Calculated properties

Calculations on InSb3S2Te4 in P1 with vdW-DF (remark: doubtful) yield a hole eff. mass (directional harmonic avg.) of 0.292 m_e.
Calculations on Mg4Pt5Cu in P4/mmm with MACE-MPA-0 (machine-learned potential) yield a heat of formation of -0.72 eV/atom.
Calculations on AgNiO2(001) in C2/c (9.9 Å thick layer) with LDA yield a total magnetic moment per atom of 0.20 μB per atom.
Calculations on Ti2VGe2 in P4/mbm with BEEF-vdW (remark: doubtful: it includes the strain energy of another functional's geometry) yield a heat of formation of -0.51 eV/atom.
With LDA, we obtain for the (100) surface of LaRhSi2 in P21/m (8.8 Å film) a work function φ of 3.03 eV.
With SCAN, we obtain for As_O (site 2 of 3) in BaSn2O3 in Pca21 (substitution level 1/12) a calculated largest eigenvalue gap in the neighborhood of the Fermi level of 0.948 eV and a calculated energy of the lowest unoccupied state relative to the highest occupied state of 0.000 eV.
Calculations on Sb_Te in Te in Pm-3m (substitution level 1/64) with HSE06 yield a DOS within ~0.4 eV of E_F of 0.515 states/eV per atom.
Calculations on Ta2MoGa2 in P4/mbm with PBEsol yield an elastic modulus C33 of 306.2 GPa, an elastic modulus C44 of 156.3 GPa, a ν_VRH of 0.293, a longitudinal wave velocity of the polycrystalline aggregate of 5.228 km/s, a transverse sound velocity v_t of the polycrystalline aggregate of 2.830 km/s and an elastic-constant Debye temperature T_D of 375.1 K.